{"formula": "neutral aqueous hydrolysis of In(OH)₂(H₂O)–PH₂ (a cluster mimicking InP) at the In–P bond", "case": "1 M etchant, no further explicit water, hydrolysis", "xc": "PBE0-D3(BJ)/SMD//B3LYP-D4", "remark": "this method missed its lab check; the metal has fewer neighbors than in many solids, so may react far more easily than its film; the metal may hold too few waters; ωB97M-V's barriers on metals are below measured ones", "largest free energy barrier at 25 °C measured from the reactants or any preceding minimum [kJ/mol]": 91.9, "log10 of the per-bond transition state theory rate in s⁻¹ at 25 °C in pure H2O": -3.3}
{"formula": "the aqueous cleavage of the Sc-N bond of ScF2(H2O)-NHSc(OH)2(H2O) (a cluster model of ScN) by H2O2 (keeping its O-O bond)", "case": "3 further explicit waters, etchant at 1 mol/L, an alternative to the lowest path found, a path on which the metal first binds the new group", "xc": "PBE0-D3(BJ)/SMD//B3LYP-D4", "remark": "this method missed its lab check; the metal has fewer neighbors than in many solids, so may react far more easily than its film; the metal may hold too few waters; ωB97M-V's barriers on metals are below measured ones; forms with a further bridge, which can be much lower, were left out", "largest free energy barrier at 25 °C measured from the reactants or any preceding minimum [kJ/mol]": 58.0}
{"formula": "the aqueous cleavage of the Si-Ge bond of Si(GeH3)(OH)F-GeH3 (a cluster model of SiGe) by HF", "case": "3 further explicit waters, etchant at 1 mol/L, associative path", "xc": "LC-ωPBE-D3(BJ)/SMD//B3LYP-D4", "remark": "this method missed its lab check; ωB97M-V's barriers for Ge and SiGe are far above those from measured etch rates", "largest free energy barrier at 25 °C measured from the reactants or any preceding minimum [kJ/mol]": 79.7, "log₁₀(k_TST/s⁻¹) per bond (25 °C, [etchant] = 1 M)": -1.2}
{"formula": "the aqueous cleavage of the Si-O bond of Si(OSiH3)2(O⁻)-OSiH3 (a cluster model of SiO2 in an alkali) by acid hydrolysis with H3O⁺", "case": "3 further explicit waters, etchant at 1 mol/L, associative path", "xc": "ωB97M-V/SMD//B3LYP-D4", "remark": "this method missed its lab check", "largest free energy barrier at 25 °C measured from the reactants or any preceding minimum [kJ/mol]": 66.1, "log₁₀(k_TST/s⁻¹) per bond (25 °C, [etchant] = 1 M)": 1.2}
{"formula": "attack of OH⁻ on SiF₃-OAl(OH)₂(H₂O) (a cluster representing aluminum silicate) that breaks the Si–O bond in water", "case": "associative attack at 1 molar etchant, with 3 more water molecules included explicitly", "xc": "PBE0-D3(BJ)/SMD//B3LYP-D4", "remark": "this method missed its lab check; rough, as its top isn't a saddle; the metal has fewer neighbors than in many solids, so may react far more easily than its film; the metal may hold too few waters; forms with a further bridge, which can be much lower, were left out", "largest free energy barrier at 25 °C measured from the reactants or any preceding minimum [kJ/mol]": 32.1, "log₁₀(k_TST/s⁻¹) per bond (25 °C, [etchant] = 1 M)": 7.2}
{"formula": "aqueous oxidation of the Si-Si bond of Si(OH)-Si at a corner of a ten-atom cage cut from silicon and capped with H, as on a (111) face (a cluster model of silicon) by H2SO5", "case": "stepwise oxidation mechanism, with 3 additional explicit waters, etchant as a preformed complex at 1 M", "xc": "ωB97M-V/SMD//B3LYP-D4", "remark": "this method missed its lab check", "largest free energy barrier at 25 °C measured from the reactants or any preceding minimum [kJ/mol]": 95.7, "log10 of the per-bond transition state theory rate in s⁻¹ at 25 °C with 1 M preformed etchant complex": -4.0}
{"formula": "the aqueous cleavage of the Si-O bond of Si(OH)3-OC2H5 (a cluster model of deposited SiO2) by HF", "case": "3 further explicit waters, etchant at 1 mol/L, an alternative to the lowest path found, associative path", "xc": "ωB97M-V/C-PCM//B3LYP-D4", "remark": "this method missed its lab check", "largest free energy barrier at 25 °C measured from the reactants or any preceding minimum [kJ/mol]": 73.5}
{"formula": "the aqueous cleavage of the In-O bond of In(OH)2(H2O)-OSi(OH)3 (a cluster model of a silicate of In) by HF2⁻", "case": "3 further explicit waters, etchant at 1 mol/L, an alternative to the lowest path found, a path on which the metal first binds the new group", "xc": "LC-ωPBE-D3(BJ)/SMD//B3LYP-D4", "remark": "this method missed its lab check; the metal has fewer neighbors than in many solids, so may react far more easily than its film; the metal may hold too few waters; ωB97M-V's barriers on metals are below measured ones; forms with a further bridge, which can be much lower, were left out", "largest free energy barrier at 25 °C measured from the reactants or any preceding minimum [kJ/mol]": 37.0}
{"formula": "aqueous-phase reaction of F⁻ with Si(SiH₃)F₂-SiH₃ (Si cluster model) that breaks the Si-Si bond", "case": "associative attack at 1 molar etchant, with 6 more water molecules included explicitly", "xc": "LC-ωPBE-D3(BJ)/SMD//B3LYP-D4", "remark": "this method missed its lab check", "largest free energy barrier at 25 °C measured from the reactants or any preceding on- or off-pathway minimum [kJ/mol]": 76.8, "log₁₀(k_TST/s⁻¹) per bond (25 °C, [etchant] = 1 M)": -0.7}
{"formula": "Si–N bond cleavage in the silicon nitride cluster model Si(NH₂)(OH)₂-NHSiH₃ by HF with HCl in aqueous solution", "case": "with 3 extra water molecules treated explicitly, 1 mol L⁻¹ preassembled etchant, via an associative pathway", "xc": "ωB97M-V/C-PCM//B3LYP-D4", "remark": "this method missed its lab check; probably overstates the barrier, as another protonated group would leave first; rough, as its top isn't a saddle; ωB97M-V's Si-N barriers are far below those from measured etch rates", "largest free energy barrier at 25 °C measured from the reactants or any preceding minimum [kJ/mol]": 21.8, "log10 of the per-bond transition state theory rate in s⁻¹ at 25 °C with 1 M preformed etchant complex": 9.0}
{"formula": "the aqueous cleavage of the Si-Sb bond of Si(OH)3-SbH2 (a cluster model of antimony-doped silicon) by HF", "case": "3 further explicit waters, etchant at 1 mol/L, an alternative to the lowest path found, associative path", "xc": "ωB97M-V/C-PCM//B3LYP-D4", "remark": "this method missed its lab check", "largest free energy barrier at 25 °C measured from the reactants or any preceding minimum [kJ/mol]": 65.6}
{"formula": "attack of the HO₂⁻ anion on the Si-N bond of the silicon nitride model cluster Si(NHSiH₃)(NH₂)₂-NHSiH₃ in aqueous solution, cleaving it with the O-O bond of the anion preserved", "case": "microsolvated by 3 extra waters, 1 mol/L etchant, associative route, not the most favorable path found", "xc": "ωB97M-V/SMD//B3LYP-D4", "remark": "this method missed its lab check; ωB97M-V's Si-N barriers are far below those from measured etch rates", "largest free energy barrier at 25 °C measured from the reactants or any preceding minimum [kJ/mol]": 62.0}